Computed values

| Formula | Symmetry | System | Method | Remark | Result | experiment |
|---|---|---|---|---|---|---|
| MoSi2-type Ti2Pd | I4/mmm | Au substituting for Pd, 1 in 9 | r²SCAN | - | lattice constant a 3.108 Å; lattice constant c 9.963 Å; mean distance from the doped site to its 8 nearest neighbours 2.759 Å; change in volume per atom 0.697 % | - |
| TaMo | C2/m | (100) surface, 7.9 Å film | HISS | doubtful | density of states within about 0.2 eV of the Fermi level 0.409 states/eV per atom | - |
| rhombohedral Sn2Ge2STe3 | R3m, No. 160 | neutral Te vacancy (V_Te) (next to 6 Ge), 32-atom cell, from the pure elements | SevenNet-l3i5 (machine-learned potential) | - | defect formation energy 1.95 eV | - |
| (001) tetragonal intermetallic Ti2Rh surface | I4/mmm, No. 139 | 19.4 Å film | WC | - | computed band gap 0.00 eV | bulk Ti2Rh (phase not stated): band gap = 0 eV (a metal, no gap) |
| Sr2CaI6 (strontium calcium iodide) | - | neutral Sr vacancy (V_Sr) in a sheet, 45-atom cell | LDA | - | electron affinity 6.31 eV | - |
| Nb3VB4 | Pc | - | HSE12s | doubtful: it includes the strain energy of another functional's geometry | energy of mixing from VB and NbB in the I41/amd structure 55.04 meV/atom | - |
| Sb6S4Te5 | - | neutral Te-on-S antisite (site 1 of 4) in a sheet, 30-atom cell, from the pure elements | PBEsol | - | defect formation energy 0.21 eV | - |
| cubic VF3 (vanadium fluoride) | Pm-3m, No. 221 | - | MS1 | - | density of states within about 0.4 eV of the Fermi level 0.606 states/eV per atom; spin polarisation near the Fermi level 100 %; largest spin moment on one atom 1.909 μB | - |
| (001) tetragonal intermetallic PtNi2 surface | I41/amd, No. 141 | 5.5 Å film | PBEsol | doubtful | spin polarisation near the Fermi level -56.34 % | - |
| rhombohedral Mg3Zn4S2Se5 | R3m, No. 160 | neutral S self-interstitial (S_i), 42-atom cell, from the pure elements | mBEEF | doubtful: it includes the strain energy of another functional's geometry | defect formation energy 1.43 eV | - |
| (100) orthorhombic intermetallic TaPd3 surface | Pmmn, No. 59 | 6.8 Å film | HSE06 | - | density of states within about 0.2 eV of the Fermi level 0.309 states/eV per atom | - |
| tetragonal LiBaOH | P4/nmm, No. 129 | Zn on the Li site (Zn_Li), 1 in 8 | HSE06 | - | computed widest gap near the Fermi level 2.646 eV; computed gap between filled and empty levels 0.041 eV; net spin moment of the cell 0.999 μB; largest spin moment on one atom 0.227 μB | - |